Within rev-vdW-DF2, the reaction Ni(CH2CHCH2)2* → Ni(CH2CHCH2)(CH2CHCH)* + H* on Ni-terminated δ-Ni2Si(100) (axes b < a < c) precovered with 7.6 H per nm² (1.05 nm² cell) (remark: the layer rearranges into a higher form than its reference, and a lower one may exist) is found to have a C-H distance in the transition state (breaking bond) of 1.92 Å, a magnitude of the transition state's imaginary frequency (rigid slab) of 473 cm-1, a net Bader charge on the adsorbate in the transition state of -0.31 e and a zero-point correction to the forward barrier of -0.15 eV. ZnSe (F-43m) with Li on 3.12% of the Zn sites (6.9×10²⁰ cm⁻³) (periodic array of neutral dopants, at the undoped r2SCAN lattice, no spin-orbit coupling) was studied in DFT-r2SCAN (remark: not checked against measurements), where its shift of the valence band edge on doping (aligned at the host's cores) equals 0.047 eV, its spectral weight kept by the valence band edge equals 98 %, its share of the valence band edge on Li equals 0.4 %, its shift of the conduction band edge on doping (aligned at the host's cores) equals 0.107 eV, its spectral weight kept by the conduction band edge equals 97 % and its share of the conduction band edge on Li equals 0.3 %. A Sb-on-Hf substitution in ordered Hf₀.₅Zr₀.₅O₂ (space group Pc, No. 7) (spin state with total moment 1 μB for defect charge -2 and 0 μB for defect charge -3, metastable form of the defect at charge -3) was studied in DFT-r2SCAN (remark: one charge is never the lowest (negative U); the same atoms are lower as another defect), where its mass-weighted displacement ΔQ between the charge states (-2/-3) equals 5.75 amu^½ Å and its largest displacement of an atom between the charge states (-2/-3) equals 0.46 Å. Within LAK on r2SCAN+rVV10 geometries, 2H-MoSe₂:F (P63/mmc, [F] = 3.2×10²⁰ cm⁻³, 1% of Se sites) (bulk layered crystal, periodic neutral dopants, undoped r2SCAN+rVV10 lattice, site symmetry m, no SOC) (remark: not checked against measurements; another form is close in energy, and other methods may prefer it) is found to have a share of the conduction band edge on F of 0.6 % and a spin splitting of the conduction band edge (minority minus majority) of 0.001 eV. Within DFT-r2SCAN, a Ga atom (bonded to 4 O; to 5 O without the defect; 2.07 Å from the defect) at an O vacancy holding one H (charge +1; as H on metal; the missing O was bonded to 3 Ga; nearest metals Ga at 1.9 Å, Ga at 2.1 Å, Ga at 2.1 Å, Ga at 3.0 Å and Ga at 3.2 Å) in Ga₂O₃ in the amorphous state (remark: not checked against measurements; a learned potential made the glass; without the cell's charged background, about 0.2 eV higher per unit of positive charge; with the core hole its sign may differ) is found to have an initial-state Ga 1s binding-energy shift (relative to its element's mean in the defect-free film) of 0.04 eV and an initial-state Ga 1s binding-energy shift (relative to the same atom without the defect) of 0.68 eV. Within r2SCAN ΔSCF on r2SCAN+rVV10 geometries, an I atom (bonded to Ti, and to Ti of the surface; one of 4 alike) of intact adsorbed TiI4 on pristine C54 TiSi₂(001) (adsorbate coverage of 0.64 per nm²) (remark: not checked against measurements; the thin slab distorts; the surface is metastable, as it has a lower form; partly dissociated, with a bond stretched by over 18%) is found to have a core-level I 3d5/2 binding-energy shift (relative to I bonded to Ti in gaseous titanium tetraiodide, after adding the adsorbate-free surface's work function) of -2.83 eV, an initial-state part of the I 3d5/2 shift (relative to I bonded to Ti in gaseous titanium tetraiodide, after adding the adsorbate-free surface's work function) of -0.84 eV and a final-state (screening) part of the I 3d5/2 shift (relative to I bonded to Ti in gaseous titanium tetraiodide, after adding the adsorbate-free surface's work function) of -1.99 eV. Mo on Si's site at the 90° Shockley partial in Si (space group Fd3̄m, No. 227) (Burgers vector 1/6⟨112⟩, line along ⟨110⟩, glide plane (111), core structure: glide set, with the single-period reconstruction, one defect per 15.4 Å of line) was studied in DFT-r2SCAN (remark: not checked against measurements), where its transition level above the bulk valence band (0/-1, at the core) equals 0.38 eV. A pair made of a Ge-on-Si substitution and a Zr-on-Si substitution in α-quartz SiO₂ (space group P3₂21, No. 154) (charge -1, spin 1/2, about C1 symmetry, nucleus: O with 1 Si at 1.61 Å, 1 Ge at 1.95 Å and 1 Zr at 2.57 Å, 1.95 Å from the atom with the most spin) was studied in DFT-HSE06 (remark: a lower, rearranged state exists), where its isotropic ¹⁷O hyperfine coupling a equals -132 MHz, its axial ¹⁷O hyperfine coupling b (A∥ = a + 2b) equals -24.4 MHz, its quadrupole coupling eQVzz/h of ¹⁷O equals 3.94 MHz, its field-gradient asymmetry η equals 0.82, its net spin on the atom (in its Voronoi cell) equals 0.156 electrons and its net s spin on the atom (in its PAW sphere) equals 0.015 electrons.